First-principles data

We ran DFT (r2SCAN) on an ordered alloy with Bi on 1 of 16 Cu sites in Cu (space group Fm-3m) (neutral Cu15Bi cell of symmetry Im-3m) (remark: good to about 1 Å³) and found that its solute-induced change in volume ΔV per atom of bismuth, referenced to the pure matrix is 16.4 Å^3.